Computed values

With DFT-HSE06, we obtain for Hf2TiO6(001) surface (P4_2/mnm) (4.7 Å thick film) an E_surf of 2.6 J/m².
Calculations on Mg7PdC4 (Immm) (dopants on nearby sites) with DFT (LDA) (remark: doubtful: it includes the strain energy of another functional's geometry) yield an E_int of the pair (< 0 for attraction) of -0.387 eV.
With DFT-HSE06, we obtain for a neutral Rh vacancy in spinel CdRh2O4 (28-atom supercell) (remark: doubtful: a hybrid seldom loses a moment, so this one has probably kept a false state from its start) a calculated max. energy gap near E_F of 1.130 eV, a calculated HOMO-LUMO energy gap ΔE_HL of 0.000 eV, a cell spin magnetic moment of 0.000 μB and a maximum local spin moment of 0.040 μB.
With r2SCAN+D3(BJ), we obtain for a sheet of Ta2CrS5Se (Cm) (1 ML) a mean NN distance of 2.420 Å, a thickness t measured between outermost atomic centres of 3.214 Å, a lattice constant a of 5.730 Å and a b lattice parameter of 9.893 Å.
Calculations on the (11-20) surface of MgZr2N (R3m) (4.9 Å film) with DFT-PBEsol yield an E_vac − E_F of 3.3 eV.
With TM, we obtain for a Li-on-Zn substitution (site 3 of 3) in CdZn5Te6 (P-4m2) (on 1 of 10 sublattice sites) (remark: doubtful: it includes the strain energy of another functional's geometry) a substitution energy E_sub of -0.2 eV.
With DFT-PBEsol, we obtain for a neutral Ge vacancy in HfPtGe (Pnma) (24-atom supercell, referenced to the pure elements) an E_f of 2.4 eV.
Calculations on a neutral Te vacancy (5-fold site) in Sc2Te3 (P-1) (30-atom supercell) with DFT (LDA) (remark: doubtful: the moment doesn't fit the electron count, so bands are partly filled on this k-mesh) yield a cell spin magnetic moment of 0.829 μB and a maximum local spin moment of 0.203 μB.
With DFT-r2SCAN, we obtain for an Ag-on-Au substitution (14-fold site) in BaAu8Cu4 (C2/m) (on 1 of 16 sublattice sites) a substitution energy E_sub of 0.1 eV.
Calculations on Sc3UCo6Ge2 (P3m1) with DFT-PBEsol yield a V/N of 14 Å^3/atom.
Calculations on a (001) film of CaMgS2 (about 8 Å thick (on the ordered crystal's own axes), with Cd for the outermost Mg) with TASK yield a CBM depth below vacuum of 1.4 eV.
Calculations on cotunnite-type MnF2(001) surface (Pnma) (10.3 Å thick film) with HSEsol (remark: not the ground state; doubtful: the cells may differ in a second way, such as a distortion that only some of them made, so their differences needn't come from the stated change) yield a calculated electronic band gap of 4.2 eV. As measured, bulk MnF2 (rutile, P42/mnm) has a band gap of 9.0 eV.
Calculations on a Cu-on-Ge substitution in thortveitite-type Sc2Ge2O7 (Cu doping level: 25%) with DFT-PBEsol yield a cell spin magnetic moment of 3 μB and a maximum local spin moment of 0.998 μB.
Calculations on ScIn3Al3N7 (Cm) with MACE-MPA-0 (machine-learned potential) yield an enthalpy of formation of -0.8 eV/atom.
With DFT-HSE06, we obtain for a neutral Bi-on-Sr antisite defect in Sr2LuBiO6 (C2/m) (30-atom supercell) (remark: doubtful) a calculated max. energy gap near E_F of 2.046 eV.
Calculations on SrCaPt6Ga4 (P6/mmm) with HSE12+SOC (remark: doubtful) yield a density of electronic states g(E) within roughly 0.4 eV on either side of the Fermi level of 0.182 states/eV per atom.